Calculated properties

Calculations on the (0001) face of BiTi6S13Cl (P3) with r2SCAN+rVV10 yield a surface energy per unit area of 0.2 J/m^2.
Calculations on the (10-11) surface of SrSnSe2 (R-3m) with r2SCAN+rVV10 yield a surface energy per unit area of 0.5 J/m^2.
With r2SCAN meta-GGA, we obtain for the (201) face of La3BC2O (Cmcm) a surface energy per unit area of 0.9 J/m^2.
Calculations on the (100) face of ScTa3C3 (I4132) with DFT (PBEsol) yield a surface energy per unit area of 2.3 J/m^2.